DFT results

Compound; Symmetry; System; Theory; ΔHf [eV/atom]; experiment
delafossite CuRhO2; R-3m; -; r2SCAN+rVV10; -0.82; -
AlCaGe3; P4/nmm, No. 129; -; DFT (r2SCAN); -0.14; -
Ta2CuB2; Cmmm; -; DFT (r2SCAN); -0.58; -
MnCaBa2Se4; P2_1/m, No. 11; -; DFT (r2SCAN); -1.94; -
Ni9Ge; P4/mmm, No. 123; -; DFT (PBEsol); 0.00; -
Co3Cu2O5; P-3m1, No. 164; -; r2SCAN+U; -1.04; -
Ga3Zn2Ge5; P-3m1, No. 164; -; DFT (r2SCAN); 0.05; -
Ga3AlO3; P21/c; -; DFT (r2SCAN); -1.86; -
Sc5C3As; C2/m, No. 12; -; DFT (r2SCAN); -0.85; -
Al6B; Cmcm, No. 63; -; DFT (r2SCAN); 0.08; -
ZrSc2MgO6; R3, No. 146; -; DFT (r2SCAN); -3.59; -
Gd2Zn2O5; Pm; -; DFT (r2SCAN); -2.74; -
NiAs-type SnAu; -; -; DFT (r2SCAN); -0.13; formation enthalpy = -30.5 kJ/mol (hexagonal, 298 K)
Tl5Ni2Sc4; P2/m, No. 10; -; DFT (r2SCAN); -0.34; -
NbAlInSe5; P6_3mc, No. 186; -; r2SCAN+rVV10; -0.81; -
MoBr2F2; Cmce, No. 64; -; r2SCAN+U+rVV10; -1.62; -
MgHgS2; Pna21; -; r2SCAN+rVV10; -0.92; -
AlGe; Cmcm; -; DFT (r2SCAN); 0.09; -
CsMnIrH6; P3m1; -; DFT (r2SCAN); -0.26; -
InCoTeO5; P2_1, No. 4; -; r2SCAN+U+rVV10; -1.42; -
Ba2CaRuSb3; Pmmm; -; DFT (r2SCAN); -0.78; -
IrSbTe4; Pc; -; r2SCAN+rVV10; -0.19; -
Nb3N; C2/m, No. 12; -; DFT (r2SCAN); -0.72; -
BiW14Hf4; P4/mmm, No. 123; spin-paired calculation; DFT (r2SCAN); 0.02; -